| Compound | Symmetry | Case | Functional | Remark | Result |
|---|---|---|---|---|---|
| ordered TlCl0.6Br0.4 | C2/m | Cl-site O (6-fold site), O doping level: 11.1% | WC | doubtful: the moment doesn't fit the electron count, so bands are partly filled on this k-mesh | net spin magnetisation per cell 0.785 Bohr magnetons; maximum local spin moment 0.464 Bohr magnetons |
| ordered Co3Ga2Sn1.5Ge0.5 | C2 | - | r2SCAN | - | average volume per atom 14.5 Å3/atom |